DFT results

* α-quartz SiO$_{2}$(0001) slab at a geminal hydroxyl coverage of 9.7 OH/nm², etch step (*O)2SiF2 + COF2(g) → (*O)SiF3 + *OCOF (COF2 breaking the Si-O back bond), A$_{cell}$ = 1.44 nm²: HSE06-D3(BJ)//r²SCAN+rVV10 theoretical initial thin-slab band gap including surface states 7.41 eV, pre-reaction highest occupied energy level of the slab with respect to vacuum -9.11 eV, slab conduction band minimum (CBM) including surface states, relative to vacuum, before reaction -1.70 eV, theoretical E$_{g}$ of the thin slab with adsorbed products, surface states included 7.37 eV
* gaseous Ni(CH2CHCH2)Cp, N$_{2}$ bath gas at 100 Pa, reactant at 10 Pa: unimolecular rate theory on CCSD(T)//PBE0-D3(BJ) (remark: the same calculation in ωB97M-V missed its lab check on main-group rates; the fastest channel needs a change of spin, so may be far slower; a large T1 diagnostic) lg(k$_{upper}$ / s⁻¹) at 100 °C, one-step unimolecular decomposition, sum over channels -26.5, lg(k$_{upper}$ / s⁻¹) at 200 °C, one-step unimolecular decomposition, sum over channels -16.8, lg(k$_{upper}$ / s⁻¹) at 300 °C, one-step unimolecular decomposition, sum over channels -10.4, lg(k$_{upper}$ / s⁻¹) at 400 °C, one-step unimolecular decomposition, sum over channels -5.9, temperature at which the upper bound on the total single-step unimolecular decomposition rate constant reaches 0.01 s⁻¹ 525 °C
* amorphous InGaZnO4 (cooled at 3 K/ps), O atom (neighbours Ga at 2.00 Å (which has 5 O), Zn at 2.10 Å (4 O), In at 2.14 Å (5 O), In at 2.43 Å (6 O); 1.91 Å from the defect) at an O vacancy (charge +2; the missing O was bonded to 2 In and 2 Ga; nearest metals Ga at 2.0 Å, Ga at 2.3 Å, In at 2.5 Å, In at 2.5 Å and Ga at 3.0 Å): HSE06 on r²SCAN geometries (remark: such values missed their lab check; a learned potential made the glass) ¹⁷O C_Q 2.16 MHz, quadrupolar asymmetry parameter η$_{Q}$ 0.48
* unsupported 8-cation-layer (011) slab cleaved from ferroelectric o-HfO$_{2}$ (Pca21), polar axis ∥ c, biaxial strain ε = -1.5%, uncapped, P+ and P− faces as in the as-cut film: r²SCAN on r²SCAN+rVV10 geometries (remark: not checked against measurements; the film left that phase as it relaxed, and what it became depends on the search) slab excess energy over the equally strained bulk, divided by the combined area of both faces 1.451 J/m², energy relative to the unstrained bulk monoclinic (P21/c) phase 495.1 meV per cation, ΔE$_{vac}$ (P+ surface minus P− surface) 0.00 eV
* the first transition state in the aqueous cleavage of the Nb-O bond of NbO(OH)2-ONbO(OH)2 (a cluster model of Nb2O5) by HF, 3 further explicit waters, etchant at 1 mol/L, a path on which the metal first binds the new group; at this point: Nb-F forms and 2 H transfers: ωB97M-V/SMD//B3LYP-D4 Wiberg bond index of the Nb–O bond to the leaving group 0.88, charge of the central Nb in Knizia's intrinsic atomic orbital scheme 1.87 e, intrinsic atomic orbital (IAO) charge of the departing oxygen -0.84 e, Wiberg bond order of the Nb–F bond being formed 0.08
* intermetallic Ni$_{3}$Al (Pm$\bar{3}$m, #221), C in an interstitial position, C in its ground-state site, adjacent to 6 Ni, carbon reference state: diamond: PBEsol on rescaled r²SCAN geometries (remark: not checked against measurements; run without spin, though r2SCAN would give the crystal moments) heat of solution without zero-point correction -0.57 eV
* Ru(C$_{2}$H$_{4}$)* → Ru* + C$_{2}$H$_{4}$* on the Ru(10$\bar{1}$1) surface: harmonic transition-state theory on optB88-vdW//rev-vdW-DF2 (remark: the same calculation in rev-vdW-DF2 missed its lab check on barriers; DFT didn't follow the whole path) base-10 logarithm of the forward reaction rate constant in s⁻¹ at 200 °C 7.9, base-10 logarithm of the forward reaction rate constant in s⁻¹ at 300 °C 8.6, base-10 logarithm of the forward reaction rate constant in s⁻¹ at 400 °C 9.0, log10 of the reverse rate coefficient in s⁻¹ per surface site at 300 °C, for unit coverages of the reacting species 8.8
* diamond cubic Si (Fd$\bar{3}$m, #227), substitutional As dopant paired with a substitutional Zn dopant, charge 0, spin 1/2, about Cs symmetry, nucleus: Zn with 3 Si at 2.34 to 2.42 Å and 1 As at 2.45 Å, part of the defect, 2.41 Å from the atom with the most spin: DD-PBE0 on HSE06 geometries quadrupole coupling constant of ⁶⁷Zn -23.9 MHz, site spin magnetisation (Voronoi-cell integration) 0.106 electrons
* layered hexagonal ZnO doped with 16.7 cat% Mg, held flat, wz (0001) in-plane lattice, ε$_{∥}$ = +1%, 1 SQS, Zn$_{40}$Mg$_{8}$O$_{48}$: HSE06 on r²SCAN+rVV10 geometries (remark: not checked against measurements) top of the valence band relative to that in the wurtzite film after aligning at the anion sites 0.11 eV, E$_{CBM}$ − E$_{CBM}$(wurtzite film), aligned at the anions 0.46 eV
* ZrO2 (Pca21), B on Zr's site: r²SCAN with HSE06 band edges (remark: the carriers may be the host's own; a charge may not be stable; this method missed its lab check) most positive stable charge state 3 e
* w-AlN, Ge atom occupying a N lattice site, total magnetic moment 1 μB for q = 0 and 0 μB for q = -1: DD-r²SCAN (remark: such values missed their lab check) lattice relaxation energy in charge state 0, starting from the relaxed structure of charge state -1 0.73 eV, Huang–Rhys factor on the q = 0 potential energy surface, starting from the q = -1 structure 14, effective mode energy in charge state 0, one-dimensional 0/-1 configuration coordinate 42 meV, lattice relaxation energy in charge state -1, starting from the relaxed structure of charge state 0 0.74 eV, Huang–Rhys factor on the q = -1 potential energy surface, starting from the q = 0 structure 14, effective mode energy in charge state -1, one-dimensional 0/-1 configuration coordinate 43 meV
* clean (110) surface of molybdenum, reaction Hf(NMe2)4 → C8H23HfN4* + H* (by C-H scission; Hf(NMe2)4 = tetrakis(dimethylamido)hafnium) at a full inhibitor layer of butanal (bound by butanal → C4H7O* + ½ H2; 5.9 per nm²), supercell area 1.54 nm², p$_{gas}$ = 10 Pa: transition-state theory on r²SCAN+rVV10 (remark: not checked against measurements; a higher saddle may lie on the way; a product has no bond to the surface, and might desorb; with estimated vibrations) log10(net TOF / s⁻¹) at 150 °C, without competing reactions -33.2, log10(net TOF / s⁻¹) at 250 °C, without competing reactions -28.1, log10(net TOF / s⁻¹) at 350 °C, without competing reactions -24.5
* amorphous In-Zn mixed oxide with a molar In-to-Zn ratio of 1:3, O atom (bonded to 4 Zn; 2.38 Å from the defect) at interstitial H (charge +1; as a hydroxyl; nearest metals Zn at 2.2 Å, Zn at 2.3 Å, In at 2.7 Å, In at 2.8 Å and Zn at 2.9 Å): r2SCAN (remark: not checked against measurements; a learned potential made the glass; without the cell's charged background, about 0.2 eV higher per unit of positive charge; with the core hole its sign may differ) initial-state oxygen 1s core-electron binding energy minus its mean value in the film without defects -0.58 eV, initial-state chemical shift of the O 1s XPS binding energy from the same atom's defect-free value 0.12 eV
* (100) germanium with a 2×1 dimer reconstruction and every dimer atom singly H-terminated, etch step (*Ge)2(*GeH)GeH + HCl(g) → (*Ge)2(*GeH)GeCl + H2(g) (HCl replacing H), A$_{cell}$ = 1.28 nm²: HSE06-D3(BJ)//r²SCAN+rVV10 with a CCSD(T) cluster correction (remark: r2SCAN+rVV10 missed its lab check on barriers) barrier height ΔE‡ above the adsorbed pre-reaction complex 1.45 eV, E$_{TS}$ (relative to separated reactants) 1.25 eV, reverse activation barrier with respect to the adsorbed final state 1.92 eV, ΔE$_{overall}$ (maximum of later-state minus earlier-state energy, incl. desorption) 1.45 eV
* F on the O site of an amorphous HfO$_{2}$ film stacked between Pt(111) electrodes, 9.0 angstrom from the electrode's outer atomic plane at interface no. 1, inside non-crystalline HfO$_{2}$, bonding partners 4 Hf, 9.9×10¹³ per square centimetre: HSE06 (remark: one site in one model; run without spin) defect charge state in electronic equilibrium with the electrode 1 e, defect-induced gain in Bader electrons of the electrode 0.46, minimum bond length at the F atom (F–Hf bond) 2.22 Å, net atomic charge of F from Bader analysis -0.83 e
* orthorhombic CaHfO$_{3}$: r²SCAN+rVV10 with PBEsol's Born charges and ε∞ static dielectric constant κ (at 0 K) 27.2
* nickel copper antimonide Ni$_{2}$CuSb (Fm$\bar{3}$m, #225), r2SCAN-relaxed structure: r²SCAN + Boltzmann transport with a constant mean free path (remark: this method missed its lab check; the lattice has imaginary phonons at 295 K in one or more functionals) Hall carrier density at 295 K from the absolute value of the average Hall coefficient 11.1 ×10²² cm⁻³, μ$_{H}$(295 K) per nm of mean free path 0.740 cm² V⁻¹ s⁻¹
* beta-Si$_{3}$N$_{4}$, O atom occupying a N lattice site paired with Si on the N site, ground-state configuration in each charge state: DD-r²SCAN (remark: not checked against measurements) relaxation volume ΔV$_{rel}$ of the -1 charge state, Fermi energy at the valence band edge 16.6 Å3, V$_{rel}$ (q = -1, E$_{F}$ = CBM) 14.4 Å3
* gaseous InC7H17O2, the monomer of In2(mmp)2(Me)4, from the crystal with space group P21/c, 2 formula units per primitive cell: rev-vdW-DF2 molecular dipole moment 3.45 D
* hydroxylated (0001) surface of α-Al$_{2}$O$_{3}$ with a bridging OH density of 15.3 nm⁻², intact adsorbed BrF3, at a coverage of 0.73/nm²: r²SCAN on r²SCAN+rVV10 geometries vacuum level (VL) shift due to the adsorbate, referenced to the adsorbate-free surface 1.00 eV
* pristine Cu$_{2}$O(111), ordered monolayer of the thiol C10H5F17S (R-SH → RS* + H*, R = 1H,1H,2H,2H-perfluorodecyl, H* on a surface anion), molecules packed at 2.15 per nm², 2 to a cell: rev-vdW-DF2 (remark: this kind of calculation missed its lab check; a non-stoichiometric surface may be more stable; includes a rearrangement of the surface) monolayer height, measured from the uncoated surface's highest atom to the molecules' highest atom with H omitted 9.1 Å
* wurtzite GaN with Mg on 8.33% of the cation sites and O on 8.33% of the anion sites, stress-free, one quasi-random Ga44Mg4N44O4 cell, single domain: LDA (remark: not checked against measurements) stress-form piezoelectric constant (e33) 0.91 C/m², stress-form piezoelectric constant (e31) -0.50 C/m², stress-form piezoelectric constant (e15) -0.34 C/m², effective piezoelectric stress coefficient e$_{31}$,f of a clamped film -0.75 C/m²
* gas-phase dissociative electron attachment e⁻ + SiHMeCl → SiMeCl + H⁻: PBE0-D3(BJ)//ωB97X-D3(BJ) (remark: not checked against measurements) thermodynamic threshold (T = 0 K) 1.92 eV
* a C dangling bond (backed by three C, a C on a Si site of the top layer) near the interface of SiO2 on the polar faces of 4H-SiC (model 4), 0.9 Å into the 4H-SiC from interface 1, the Si face, (0001), of 4H-SiC against SiO2, total charge 0, reaction: C-H + H2O → C-OH + H2: HISS (remark: one path at one site in one model; the products have a lower arrangement; not checked against measurements) reverse barrier 2.16 eV, E$_{FS}$ − E$_{IS}$ 3.00 eV